Computed values

| compound | system | functional | remark | oxygen-17 quadrupolar coupling C_Q [MHz] |
|---|---|---|---|---|
| InGaZnO$_4$ (amorphous, quench rate = 270 K/ps) | O atom (bonded to 1 In, 1 Ga and 1 Zn at 1.87 to 2.05 Å), defect-free, quenched sample 7 | HSE06 on r2SCAN geometries | such values missed their lab check; a learned potential made the glass | 5.68 |